Computed values

Compound, Space group, System, Theory, Remark, Result
(100) ErIr2Si2 surface, I4/mmm, 4.0 Å film, PBEsol, -, workfunction 4.5 eV
Zr4GaC, P4/mcc, -, HSE06, -, average DOS within approximately ±0.4 eV of the Fermi level 0.681 states/eV per atom
DyPd2In, Fm-3m, -, GAM, -, average DOS within approximately ±0.2 eV of the Fermi level 3.189 states/eV per atom; average Fermi velocity 1.313 10⁵ m/s; spin polarization around the Fermi energy -82.16 %; maximum spin magnetic moment on a single atom 4.466 Bohr magnetons
(110) NaTaN2 surface, I-42d, 7.5 Å film, LDA, -, E_vac − E_CBM 3.3 eV
Ti3VCN3, R3m, -, r2SCAN, -, calculated VBM–CBM gap 0.0 eV
(010) BaPdO3 surface, C2/m, 5.6 Å film, HISS, -, E_vac − E_CBM 2.5 eV
AgRhF5, C2/c, -, PBEsol+DMFT, -, largest screened d-shell local moment in the paramagnetic phase 0.039 Bohr magnetons; largest instantaneous d-electron local moment 0.894 Bohr magnetons
Ag9In2Bi, P4/mmm, "neutral V(In) defect, 24-atom cell, from the pure elements", PBEsol, -, energy of formation 1.3 eV
Ga4P3As, Pm, "neutral As(i) defect, 32-atom cell", r2SCAN+rVV10, -, total spin magnetic moment of the cell 1 Bohr magnetons; maximum spin magnetic moment on a single atom 0.283 Bohr magnetons
CoNi7, P-6m2, "neutral Co(Ni) defect (site 3 of 3), 24-atom cell, Ni-rich", HSE06, doubtful: it includes the strain energy of another functional's geometry, energy of formation -2.4 eV
Au2Ag7, P-31m, "Pt(Ag) defect (next to 10 Ag and 2 Au), 1 in 21", HSE12s, doubtful, average DOS within approximately ±0.4 eV of the Fermi level 0.221 states/eV per atom
Cd7Se3Te4, R3m, "Br substituting for Te (site 1 of 4), 1 in 12", r2SCAN, -, calculated widest DOS gap near the Fermi level E_F 0.425 eV; calculated E_gap (HOMO-LUMO) 0.000 eV